aqueous conversion of [Ca(C4H5O6)(H2O)7]⁺ (square antiprismatic, singlet, ligand bound by 1 carboxyl O, protonated at alcohol O ×2 and carboxyl O) to [Ca(C4H5O6)(H2O)4]⁺ (capped trigonal prismatic, singlet, ligand bound by 1 alcohol OH and 2 carboxyl O, protonated at alcohol O, carboxyl O and coordinated alcohol O), balanced by liquid water; ligand, in any protonation state: L-tartrate / LC-ωPBE-D3(BJ)/SMD//B3LYP-D4 with no outer waters (remark: not checked against measurements) / standard Gibbs energy change at 25 °C -23.5 kJ/mol
monoclinic HfO2 (space group P21/c), N on O's site, threefold O site, charge +4, 1 unpaired electron, N relaxed off the site, like an interstitial beside a vacancy, no free-carrier scattering, 1e20 defects/cm³, 300 K, relaxation-time approximation / PBEsol (partly with r²SCAN force constants) + T-matrix and Boltzmann transport (remark: the same calculation in r2SCAN missed its lab check on dopants that give free carriers; the defect's scattering is probably a little low; leaves out scattering by the defect's spin or reorientation; the host's anharmonic force constants fit less well than usual) / phonon frequency (below which 50% of the heat is carried) 2.0 THz / phonon mean free path (below which 50% of the heat is carried) 37 nm
amorphous Al2O3 with 7.2 OH groups/nm², Ti atom (bonded to 4 O, and to O of the surface) of intact adsorbed Ti(OiPr)4, adsorbed at a surface density of 0.45 × 10¹⁴ per cm² / r²SCAN on r²SCAN+rVV10 geometries (remark: one small patch, and a learned potential made the glass; the surface is metastable, as it has a lower form; a bond of the surface opens; less sure, as electrons probably drifted into a level that the hole pulls down) / Bader charge of Ti (with the core hole, counting its charge) 2.04 e / adsorbate's gain of Bader electrons with the core hole (which overstates the charge transfer) 0.26
4H-SiC (space group P63mc, hexagonal), gallium-oxygen pair (Ga_Si–O_C), energetically preferred configuration in each charge state / HSE06 hybrid DFT (remark: not checked against measurements) / relaxation volume (charge -1, Fermi level at the valence band top) 6.8 Å³ / relaxation volume (charge -1, Fermi level at the conduction band bottom) 6.4 Å³ / slope of the formation energy with tensile biaxial strain in the (001) plane (charge -1, Fermi level at the valence band top) -112 meV/% / slope of the formation energy with tensile strain under uniaxial stress along [100] (charge -1, Fermi level at the valence band top, minimum over orientations) -139 meV/% / slope of the formation energy with tensile strain under uniaxial stress along [100] (charge -1, Fermi level at the valence band top, maximum over orientations) 47 meV/%
inward hopping of F atoms at the CoSi2(110) surface with Co/Si termination, initial state: most stable surface site, final state: most stable subsurface site down to 2.15 Å, moving atom: the most weakly adsorbed of 4 F per cell (4.9 nm⁻²), others remain adsorbed / RPBE on rescaled rev-vdW-DF2 geometries (remark: not checked against measurements) / overall barrier (without zero-point energy) 4.25 eV
low-density amorphous InGaZnO4 (5.24 g/cm³), O atom (of a hydroxyl; neighbours Zn at 1.91 Å (which has 3 O), Zn at 1.95 Å (4 O); H at 0.968 Å; 0.97 Å from the defect) at interstitial H (charge +1; as a hydroxyl; nearest metals Zn at 2.5 Å, Zn at 2.6 Å, Ga at 3.3 Å, Zn at 3.4 Å and In at 3.4 Å), 1 eV smearing, energy calibration from the experimental ZnO peak position / LAK with a full core hole on r²SCAN geometries (remark: not checked against measurements; a learned potential made the glass; includes a lasting rearrangement of the glass) / peak cross-section of the O K-edge absorption (1st of 2 peaks) 1.70 Mb / peak cross-section of the O K-edge absorption (2nd of 2 peaks) 0.65 Mb
the third transition state in the aqueous cleavage of the Zr-O bond of Zr(OSiH3)2(OH)-OSiH3 (a cluster model of a silicate of Zr) by H2O2 (keeping its O-O bond), 3 further explicit waters, etchant at 1 mol/L, a path on which the metal first binds the new group; at this point: 2 H transfers / ωB97M-V/SMD//B3LYP-D4 / Zr-O Wiberg bond order (bond to the leaving group) 0.41 / intrinsic atomic orbital charge on the central Zr 1.65 e / intrinsic atomic orbital charge on the leaving O -0.94 e
bixbyite In2O3, magnesium-zirconium pair (Mg_In–Zr_In), charge +1, spin 1/2, on the In site with 6 O at a mean 2.18 Å and the In site with 6 O at a mean 2.19 Å, about C1 symmetry, nucleus: O with 4 In at 2.13 to 2.32 Å, 2.66 Å from the atom with the most spin / r²SCAN on HSE06 geometries / quadrupole coupling eQVzz/h of ¹⁷O -2.06 MHz / net spin on the atom (in its Voronoi cell) 0.154 electrons
amorphous As2Se3, reaction Se-Se + HCl → Se-Cl + H-Se of one molecule with one Se-Se bond, at one 2.35 Å bond picked as typical, with the attacked Se bonded to 1 Se and 1 As, and the leaving Se to 1 Se and 1 As at an angle of 103° to the bond / PBE0-D3(BJ) on r²SCAN+rVV10 geometries (remark: barely checked against measurements; a learned potential made the glass; other bonds change too; probably about 0.2 eV too low, to judge by coupled cluster on molecules) / transition-state energy (relative to the free gas and the empty glass) 1.55 eV / activation barrier (from the molecule's lowest state beside the bond) 1.77 eV
ZnO, indium-nitrogen pair (In_Zn–N_O), charge +1, spin 1/2, about C1 symmetry, nucleus: N with 3 Zn at 1.98 to 2.12 Å and 1 In at 2.07 Å, part of the defect and with the most spin / r²SCAN on HSE06 geometries / quadrupole coupling eQVzz/h of ¹⁴N 4.29 MHz / net spin on the atom (in its Voronoi cell) 0.590 electrons
addition channel of the gas-phase RuOF4 + HI reaction leading to Ru(OH)F4I / ωB97X-D3(BJ) (remark: spin-contaminated) / activation entropy at 298 K and 1 bar (from separated reactants, singlet path) -136.9 J/(mol K) / zero-point contribution to the activation enthalpy (from separated reactants, singlet path) -3.3 kJ/mol
α-cristobalite SiO2(101) with an F coverage of 4.9 nm⁻², ligand transfer F* + PCl3 → Cl* + PFCl2, which hands Cl to a top Si atom (originally bonded to 3 O and 1 F), cell area 1.63 nm² / rev-vdW-DF2//r²SCAN+rVV10 (remark: r2SCAN+rVV10 missed its lab check on barriers) / activation barrier (from the adsorbed state) 2.01 eV / transition-state energy (relative to the separated reactants) 1.73 eV / reverse barrier (from the adsorbed products) 1.68 eV / overall barrier (largest rise from any state to a later one, desorption included) 2.01 eV
an extra Ni atom in organosilicate glass (SiCOH) with CH2 as a quarter of its bridges, charge +1, mean over cells / DD-PBE0 on r²SCAN geometries (remark: not checked against measurements; the glass is a bond-switching model; an electronic state is unsure) / barrier to migrate 10 Å from its lowest site 0.91 eV
one boron atom introduced into the amorphous TiN structure, in one cell, at the highest saddle of the easiest endless path, with nearby atoms N 1.43, Ti 2.33, Ti 2.36, Ti 2.38, Ti 2.38, Ti 2.76, Ti 2.84 Å away, without zero-point energy / RPBE on rescaled r²SCAN geometries (remark: not checked against measurements; an unconverged hop may be higher; for H in metallic glasses such barriers are mostly above the measured ones; a learned potential made the glass) / activation energy of permeation (per atom, from α-rhombohedral B) 1.98 eV
amorphous In-Ga-Zn oxide (In:Ga:Zn = 5:1:6), In atom (bonded to 5 O at 2.09 to 2.18 Å), defect-free, quenched sample 5 / r2SCAN meta-GGA (remark: such values missed their lab check, which had only other elements; a learned potential made the glass) / quadrupole coupling C_Q of ¹¹⁵In 183 MHz / field-gradient asymmetry η 0.38
MoO2I2 on the Mo/Si-terminated (110) surface of tetragonal MoSi2 / RPBE//rev-vdW-DF2 (remark: the same calculation in rev-vdW-DF2 missed its lab check) / adsorption energy (negative if bound) -2.47 eV / formation energy (against Mo(s), HI(g), H2O(g) and H2(g)) -3.30 eV
a-HfO2/ML-WSe2, O atom (bonded to 3 Hf at 2.03 to 2.24 Å; 2.1 Å from the defect's centre; 1.3 Å into the amorphous HfO2 from the interface) at an O vacancy (charge 0; 1.5 Å into the amorphous HfO2 from the interface) in a stack / PBEsol ΔSCF on HSE06+D3(BJ) geometries (remark: atoms' shifts narrowly missed their lab check; one small model of the interface) / core-level O 1s binding-energy shift (relative to the mean line inside the amorphous HfO2 without the defect) -0.60 eV / initial-state part of the O 1s shift (relative to the mean line inside the amorphous HfO2 without the defect) -0.22 eV / final-state (screening) part of the O 1s shift (relative to the mean line inside the amorphous HfO2 without the defect) -0.38 eV
yttrium aluminum garnet (Y3Al5O12), substitutional cadmium impurity at the yttrium site / r²SCAN with HSE06 band edges + a polaron self-interaction correction (remark: such peaks were too low in GaN; this method missed its lab check on levels) / emission peak if radiative (electron capture at charge 0) 3.77 eV
AlAs, carbon-oxygen pair (C_As–O_As), charge 0, Cs symmetry, atom: the defect's C, with 4 Al as neighbours / r2SCAN meta-GGA (remark: further local modes may be missing) / single-atom (Einstein) wavenumber (stiffest axis, with all other atoms held) 632 cm-1 / single-atom (Einstein) wavenumber (middle axis, with all other atoms held) 558 cm-1 / single-atom (Einstein) wavenumber (softest axis, with all other atoms held) 528 cm-1
the second transition state in the aqueous cleavage of the Si-Ge bond of Si(OH)2-Ge on an edge of a ten-atom cage cut from silicon and capped with H, as on a (100) face, with Si elsewhere (a cluster model of SiGe) by F⁻, 3 further explicit waters, etchant at 1 mol/L, associative path; at this point: Si-Ge breaks / B3LYP-D4/C-PCM / Si-Ge distance (bond to the leaving group) 3.031 Å / magnitude of the imaginary frequency 54 cm-1
Si3N4(0001) (β phase, NH2: 6.0 nm⁻², NH: 6.0 nm⁻²), N atom (in a molecule with no bond to the surface; bonded to C and Ta) of intact adsorbed Ta(NtBu)(NEt2)3, adsorbed at a surface density of 0.67 × 10¹⁴ per cm² / HSE06 ΔSCF on r²SCAN+rVV10 geometries (remark: not checked against measurements) / core-level N 1s binding-energy shift (relative to N bonded to C and Ta in gaseous Ta(NtBu)(NEt2)3) -0.69 eV
MoN (space group Pnma), dissolved Ga, rich limits set by the pure elements or spontaneous vacancies, ignoring other compounds / RPBE on r²SCAN geometries (remark: not checked against measurements; the perfect host can distort, which makes this less sure; this route is in doubt) / equilibrium activation energy of diffusion as an interstitial, from its most stable site (Mo-rich) 7.21 eV / equilibrium activation energy of diffusion as an interstitial, from its most stable site (N-rich) 7.65 eV
amorphous In-Ga-O with In:Ga = 1:5, O atom (bonded to 1 In and 2 Ga; 3.70 Å from the defect) at an O vacancy holding two H (charge 0; as two H on metals; the missing O was bonded to 1 In and 2 Ga; nearest metals Ga at 2.0 Å, In at 2.0 Å, Ga at 2.4 Å, Ga at 3.0 Å and Ga at 3.2 Å) / HSE06 on r²SCAN geometries (remark: such values missed their lab check; a learned potential made the glass) / quadrupole coupling C_Q of ¹⁷O 5.36 MHz
aqueous oxidation of the Si-Si bond of SiH(OH)-SiH2 in the ring SiH(OH)(SiH2)5 (a cluster model of amorphous silicon) by peracetic acid, 1 M etchant, +3 explicit H2O, multi-step oxidation / ωB97M-V/C-PCM//B3LYP-D4 (remark: this method missed its lab check; the change with temperature is unreliable) / log10 of the Eyring rate per bond in s⁻¹ (80 °C, 1 mol/L of etchant) -2.5